{"formula": "1L-GaSe supported on Al(111)", "xc": "r2SCAN+rVV10 with HSE06 band edges", "remark": "this method failed a lab check: a barrier's change between two contacts, against spectra", "n-SBH [eV]": 0.755, "p-SBH [eV]": 2.233}
{"formula": "1L-WSSe (Se side down) supported on HfN(100)", "xc": "r2SCAN+rVV10 with HSE06 band edges", "remark": "this method failed a lab check: a barrier's change between two contacts, against spectra", "n-SBH [eV]": 0.349, "p-SBH [eV]": 1.581}
{"formula": "AlGaN2(10-10)–Pd2Ge interface", "xc": "r2SCAN with HSE06 band edges", "remark": "this method failed its lab check", "n-SBH [eV]": 1.96, "p-SBH [eV]": 2.22}
{"formula": "(001)-oriented TiSi contact on (111)-oriented silicon, with aluminum substituted for silicon at the interface", "case": "1.95×10¹⁴ per cm²", "xc": "HSE06", "remark": "a nearly equal site gives another shift; an idealized interface; the same calculation in r2SCAN failed its lab check", "electron Schottky barrier height [eV]": 0.82, "p-type Schottky barrier height [eV]": 0.33}
{"formula": "IrSi(010) (Pnma) on a ZnGeAs2(101) (I-42d) substrate", "xc": "r2SCAN+rVV10 with HSE06 band edges", "remark": "this method failed a lab check: a barrier's change between two metals on one substrate", "n-SBH [eV]": 0.71, "p-SBH [eV]": 0.32}
{"formula": "BP(001)–TiN interface", "xc": "r2SCAN with HSE06 band edges", "remark": "this method failed a lab check: a barrier's change between two contacts on one III–V crystal; this method failed a lab check: a barrier's change between two nitrides or other such compounds on Si or Ge", "n-SBH [eV]": 1.04, "p-SBH [eV]": 0.90}
{"formula": "LaPd3(111) (Pm-3m) on a SiO2(101) (P41212) substrate", "xc": "r2SCAN+rVV10 with HSE06 band edges", "remark": "this method failed a lab check: a barrier's change between two metals on one substrate", "n-SBH [eV]": 2.87, "p-SBH [eV]": 4.68}
{"formula": "Si(001)–PdSi interface, with H segregation", "xc": "r2SCAN with HSE06 band edges", "remark": "this method failed its lab check", "n-SBH [eV]": 0.65, "p-SBH [eV]": 0.46}
{"formula": "Pm-3m NdHg(100) on F-43m ZnSe(100)", "xc": "r2SCAN+rVV10 with HSE06 band edges", "remark": "this method failed a lab check: a barrier's change between two metals on one substrate; 4f levels left out", "n-SBH [eV]": 0.28, "p-SBH [eV]": 2.06}
{"formula": "V5Si3(101) (I4/mcm) on a K2Pt(111) (Fm-3m) substrate", "xc": "r2SCAN+rVV10 with HSE06 band edges", "remark": "this method failed a lab check: a barrier's change between two metals on one substrate", "n-SBH [eV]": 0.12, "p-SBH [eV]": 1.71}
{"formula": "Ge(001)–Pd interface", "experiment": "Pd on Ge: Schottky barrier for electrons = 0.463 eV (single crystal, (111) face, 298 K, mean of many contacts, n-type Sb-doped 2.5e15 cm-3, C-V)", "xc": "r2SCAN with HSE06 band edges", "n-SBH [eV]": 0.59, "p-SBH [eV]": 0.07}
{"formula": "ErAu on GaN(0001)", "xc": "r2SCAN with HSE06 band edges", "remark": "this method failed its lab check; 4f levels left out", "n-SBH [eV]": 1.14, "p-SBH [eV]": 2.02}
{"formula": "InP(110)–Ti5Ge3 interface", "xc": "r2SCAN with HSE06 band edges", "remark": "this method failed a lab check: a barrier's change between two contacts on one III–V crystal; this method failed a lab check: a barrier's change between two nitrides or other such compounds on Si or Ge", "n-SBH [eV]": 0.22, "p-SBH [eV]": 1.12}
{"formula": "ruthenium substitution for nickel at the NiSi(100)/Si(111) interface", "case": "1.3×10¹⁴ per cm²", "xc": "HSE06", "remark": "an idealized interface; the same calculation in r2SCAN failed its lab check", "electron Schottky barrier height [eV]": 0.58, "p-type Schottky barrier height [eV]": 0.57}
{"formula": "Ba0.7B0.3O1.15/4H-SiC interface", "xc": "r2SCAN with hybrid band edges", "remark": "a learned potential made the glass; this method failed a lab check: barrier for electrons", "electron barrier height [eV]": 0.026}
{"formula": "V3B4(001) (Immm) on a ZnCr2O4(100) (Fd-3m) substrate", "xc": "r2SCAN+rVV10 with HSE06 band edges", "remark": "this method failed a lab check: a barrier's change between two metals on one substrate", "n-SBH [eV]": 2.82, "p-SBH [eV]": 1.44}